Relaxed structures from a DFT study of these cases:
- H2 adsorbed on a full inhibitor layer of acetylacetone (enol) (bound by Hacac → C5H7O2* + ½ H2; 2.7 per nm²) on bare Co(0001)
- the reaction C5H7O2* + H2 → Hacac + H* at a full inhibitor layer of acetylacetone (enol) (bound by Hacac → C5H7O2* + ½ H2; 2.7 per nm²) on bare Co(0001)

They can include metastable forms and reference structures, such as a clean host or a free molecule. Learned potentials proposed many of the starting structures, and made any amorphous part.

A slab (C15Co112H22O6, net moment 200.7 μB), relaxed in r2SCAN+rVV10 with the first 56 atoms held:
155
Lattice="13.0347 0 0 -6.5174 11.2884 0 0 0 25" pbc="T T F"
Co 3.724 0.537 6
Co 10.242 0.537 6
Co -0.466 1.344 6
Co 6.052 1.344 6
Co 1.862 2.15 6
Co 8.38 2.15 6
Co 4.19 2.957 6
Co 10.707 2.957 6
Co 0 3.763 6
Co 6.517 3.763 6
Co 2.328 4.569 6
Co 8.845 4.569 6
Co -1.862 5.375 6
Co 4.655 5.375 6
Co 0.465 6.182 6
Co 6.983 6.182 6
Co -3.724 6.988 6
Co 2.793 6.988 6
Co -1.397 7.794 6
Co 5.121 7.794 6
Co 0.931 8.601 6
Co 7.448 8.601 6
Co -3.259 9.407 6
Co 3.259 9.407 6
Co -0.931 10.213 6
Co 5.586 10.213 6
Co -5.121 11.02 6
Co 1.397 11.02 6
Co 5.121 0.269 8.001
Co 11.638 0.269 8.001
Co 0.931 1.075 8.001
Co 7.448 1.075 8.001
Co 3.259 1.881 8.001
Co 9.776 1.881 8.001
Co -0.931 2.688 8.001
Co 5.586 2.688 8.001
Co 1.397 3.494 8.001
Co 7.914 3.494 8.001
Co 3.724 4.3 8.001
Co 10.242 4.3 8.001
Co -0.465 5.107 8.001
Co 6.052 5.107 8.001
Co 1.862 5.913 8.001
Co 8.38 5.913 8.001
Co -2.328 6.719 8.001
Co 4.19 6.719 8.001
Co 0 7.526 8.001
Co 6.517 7.526 8.001
Co -4.19 8.332 8.001
Co 2.328 8.332 8.001
Co -1.862 9.138 8.001
Co 4.655 9.138 8.001
Co 0.466 9.945 8.001
Co 6.983 9.945 8.001
Co -3.724 10.751 8.001
Co 2.793 10.751 8.001
Co -0.467 1.342 10.025
Co 1.892 2.148 10.05
Co 0.01 3.767 10.019
Co 0.481 6.188 10.044
Co -3.715 6.981 10.034
Co -1.37 7.794 10.038
Co 0.945 8.599 10.035
Co -3.243 9.417 10.024
Co -0.928 10.23 10.034
Co -5.107 11.007 10.045
Co 1.392 11.039 10.029
Co 3.754 0.554 10.122
Co 10.249 0.561 10.06
Co 6.051 1.362 10.084
Co 8.391 2.166 10.117
Co 4.193 2.956 10.117
Co 10.692 2.964 10.065
Co 6.523 3.745 10.086
Co 2.342 4.576 10.059
Co 8.852 4.561 10.116
Co -1.866 5.36 10.05
Co 4.646 5.382 10.06
Co 6.997 6.204 10.068
Co 2.814 6.99 10.067
Co 5.127 7.806 10.118
Co 7.439 8.602 10.063
Co 3.285 9.4 10.062
Co 5.604 10.202 10.122
Co 0.889 1.084 11.903
Co -0.897 2.701 11.944
Co 1.356 3.518 11.929
Co -0.441 5.129 11.94
Co 6.045 5.114 11.923
Co -2.285 6.741 11.933
Co -4.135 8.335 11.923
Co -1.832 9.122 11.928
Co 0.483 9.917 11.925
Co 2.762 10.73 11.909
Co 11.611 0.296 12.011
Co 7.459 1.027 12.026
Co 3.699 4.336 12.037
Co 1.866 5.917 12
Co 8.397 5.966 12.023
Co 4.193 6.689 12.046
Co 0.008 7.517 12.018
Co 2.294 8.328 11.987
Co -3.727 10.724 12.004
Co 5.218 0.198 12.086
Co 9.842 1.872 12.092
Co 5.584 2.672 12.111
Co 7.846 3.537 12.144
Co 10.342 4.323 12.089
Co 6.586 7.538 12.085
Co 7.08 9.97 12.08
Co 3.12 1.855 12.151
Co 4.561 9.172 12.165
H 1.402 7.241 13.019
O 8.222 2.118 13.582
O 3.93 3.011 13.577
O 8.661 4.785 13.625
O 5.051 7.754 13.588
O 5.166 10.485 13.645
O 3.234 0.37 13.67
C 4.52 0.112 13.979
C 5.455 1.212 14.028
C 10.342 3.121 14.044
C 9.918 4.504 14.029
C 6.452 10.341 14.022
C 9.467 1.972 14.069
C 5.086 2.603 14.116
C 6.301 7.785 14.079
C 7.025 9.031 14.077
H 6.394 0.985 14.52
H 0.246 1.124 14.501
H 11.315 2.954 14.502
H -5.03 8.98 14.543
H -2.283 9.332 14.489
H -2.619 6.518 14.559
H 6.492 5.741 14.655
H 2.693 11.233 14.706
C 0.464 0.134 14.916
C -2.463 5.502 14.936
C -1.768 10.217 14.879
H -1.391 5.322 15.014
H -0.706 9.986 14.971
H 1.539 0.05 15.056
C 9.647 0.878 15.069
C 6.69 6.729 15.056
C 5.636 3.437 15.224
H 6.724 3.498 15.18
H 5.199 4.43 15.169
H 10.697 0.704 15.288
H 7.752 6.789 15.286
H 13 0.053 15.89
H -2.908 5.432 15.938
H -2.174 10.439 15.874
H 9.132 1.167 15.995
H 6.113 6.863 15.979
H 5.355 2.991 16.186

A slab (C15Co112H22O6, net moment 200.5 μB), relaxed in r2SCAN+rVV10 with the first 56 atoms held:
155
Lattice="13.0347 0 0 -6.5174 11.2884 0 0 0 25" pbc="T T F"
Co 3.724 0.538 6
Co 10.242 0.538 6
Co -0.466 1.344 6
Co 6.052 1.344 6
Co 1.862 2.15 6
Co 8.38 2.15 6
Co 4.19 2.956 6
Co 10.707 2.956 6
Co 0 3.763 6
Co 6.517 3.763 6
Co 2.328 4.569 6
Co 8.845 4.569 6
Co -1.862 5.375 6
Co 4.655 5.375 6
Co 0.466 6.182 6
Co 6.983 6.182 6
Co -3.724 6.988 6
Co 2.793 6.988 6
Co -1.397 7.794 6
Co 5.121 7.794 6
Co 0.931 8.601 6
Co 7.448 8.601 6
Co -3.259 9.407 6
Co 3.259 9.407 6
Co -0.931 10.213 6
Co 5.586 10.213 6
Co -5.121 11.02 6
Co 1.397 11.02 6
Co 5.121 0.269 8.001
Co 11.638 0.269 8.001
Co 0.931 1.075 8.001
Co 7.448 1.075 8.001
Co 3.259 1.881 8.001
Co 9.776 1.881 8.001
Co -0.931 2.688 8.001
Co 5.586 2.688 8.001
Co 1.397 3.494 8.001
Co 7.914 3.494 8.001
Co 3.724 4.3 8.001
Co 10.242 4.3 8.001
Co -0.466 5.107 8.001
Co 6.052 5.107 8.001
Co 1.862 5.913 8.001
Co 8.38 5.913 8.001
Co -2.328 6.719 8.001
Co 4.19 6.719 8.001
Co 0 7.526 8.001
Co 6.517 7.526 8.001
Co -4.19 8.332 8.001
Co 2.328 8.332 8.001
Co -1.862 9.138 8.001
Co 4.655 9.138 8.001
Co 0.466 9.945 8.001
Co 6.983 9.945 8.001
Co -3.724 10.751 8.001
Co 2.793 10.751 8.001
Co -0.468 1.341 10.022
Co 0.009 3.765 10.027
Co 0.481 6.185 10.045
Co -3.713 6.979 10.034
Co -1.379 7.795 10.029
Co 0.944 8.598 10.024
Co -3.245 9.418 10.026
Co -0.929 10.229 10.035
Co -5.106 11.009 10.041
Co 1.394 11.038 10.03
Co 3.754 0.555 10.121
Co 10.25 0.561 10.062
Co 6.052 1.361 10.083
Co 1.89 2.154 10.058
Co 8.391 2.165 10.118
Co 4.194 2.954 10.117
Co 10.691 2.964 10.062
Co 6.526 3.746 10.086
Co 2.345 4.571 10.062
Co 8.854 4.562 10.115
Co -1.856 5.359 10.06
Co 4.647 5.378 10.059
Co 6.997 6.205 10.068
Co 2.809 6.985 10.062
Co 5.126 7.805 10.115
Co 7.439 8.601 10.063
Co 3.289 9.403 10.053
Co 5.606 10.202 10.125
Co 0.89 1.084 11.898
Co -0.909 2.69 11.937
Co 6.046 5.119 11.922
Co -2.285 6.734 11.933
Co -4.138 8.336 11.922
Co 2.296 8.319 11.946
Co -1.836 9.127 11.928
Co 0.49 9.905 11.929
Co 2.761 10.732 11.912
Co 11.611 0.288 12.015
Co 7.458 1.022 12.028
Co 1.352 3.51 11.964
Co 3.718 4.338 12.04
Co -0.431 5.137 11.988
Co 1.868 5.924 12.002
Co 8.4 5.968 12.024
Co 4.177 6.697 12.038
Co 0.006 7.529 11.968
Co -3.728 10.726 12.005
Co 5.223 0.194 12.086
Co 3.121 1.855 12.15
Co 9.837 1.87 12.092
Co 5.586 2.67 12.107
Co 7.845 3.537 12.143
Co 10.345 4.322 12.084
Co 6.583 7.539 12.084
Co 7.081 9.97 12.077
Co 4.56 9.172 12.169
H 0.947 4.857 13.005
O 8.223 2.119 13.58
O 3.941 3.011 13.573
O 8.655 4.787 13.625
O 5.056 7.751 13.587
O 3.236 0.373 13.67
O 5.139 10.487 13.659
C 4.523 0.109 13.977
C 5.461 1.207 14.026
C 10.34 3.126 14.042
C 9.915 4.509 14.023
C 6.432 10.353 14.015
C 9.466 1.978 14.073
C 5.096 2.599 14.113
C 6.301 7.795 14.083
C 7.016 9.046 14.073
H 6.399 0.977 14.517
H 0.212 1.137 14.499
H 11.313 2.962 14.5
H -5.038 9.005 14.539
H -2.286 9.332 14.491
H -2.631 6.523 14.558
H 6.519 5.754 14.664
H 2.693 11.24 14.716
C 0.448 0.148 14.906
C -2.469 5.507 14.933
C -1.769 10.216 14.88
H 1.525 0.076 15.028
H -1.396 5.331 15.008
H -0.709 9.982 14.973
C 9.642 0.888 15.078
C 6.699 6.745 15.063
C 5.648 3.437 15.217
H 6.737 3.487 15.179
H 5.221 4.434 15.15
H 10.691 0.718 15.305
H 7.759 6.823 15.301
H -0.034 0.057 15.888
H -2.912 5.432 15.935
H -2.176 10.442 15.874
H 9.12 1.18 15.999
H 6.115 6.873 15.983
H 5.356 3.003 16.181
